monoclinic Pb<sub>2</sub>BaCs<sub>2</sub>S<sub>4</sub> [No. 12] / r2SCAN+rVV10 / calculated E<sub>g</sub>^dir (with SOC) 1.50 eV
tetragonal Zn<sub>4</sub>Pd<sub>15</sub>Mn [No. 123] / DFT-r2SCAN / D(E<sub>F</sub>) 0.99 per eV per atom